PtAl2 (No. 225), Hf solute, element-rich limits at μ_i = μ_i(pure element) or where a vacancy formation energy reaches zero, other compounds neglected by RPBE on r2SCAN geometries (remark: the same calculation in r2SCAN missed its lab check) -> equilibrium activation energy of diffusion by Al vacancies, from its most stable site (Pt-rich) 1.59 eV, equilibrium activation energy of diffusion by Al vacancies, from its most stable site (Al-rich) 2.91 eV
RhAl (No. 221), Nb solute, element-rich limits at μ_i = μ_i(pure element) or where a vacancy formation energy reaches zero, other compounds neglected by PBEsol on r2SCAN geometries (remark: the same calculation in r2SCAN missed its lab check) -> equilibrium activation energy of diffusion by Al vacancies, from its most stable site (Rh-rich) 2.86 eV, equilibrium activation energy of diffusion by Al vacancies, from its most stable site (Al-rich) 5.72 eV
AuAl2 (Fm-3m), dissolved Rh, rich limits set by the pure elements or spontaneous vacancies, ignoring other compounds by r²SCAN (remark: this method missed its lab check) -> equilibrium activation energy of diffusion by Al vacancies, from its most stable site (Au-rich) 3.25 eV, equilibrium activation energy of diffusion by Al vacancies, from its most stable site (Al-rich) 6.16 eV